DFT results

Calculations on MnFe3Ni12 (space group No. 123) with r2SCAN+rVV10 yield a net spin moment of 1.3 Bohr magnetons per atom.

Calculations on RuCo2Ni (space group No. 8) (under 4 GPa pressure) with GGA-PBEsol yield a net spin moment of 0.7 Bohr magnetons per atom.

With GGA-PBEsol, we obtain for Hf3VRh4 (space group No. 139) (in the Nb3VRh4 lattice) a net spin moment of 0.1 Bohr magnetons per atom.

Calculations on Ca2MnSbO6 (space group No. 12) (+1.2% shear, axes [001] and [010]) with r2SCANh (remark: not the ground state) yield a net spin moment of 0.4 Bohr magnetons per atom.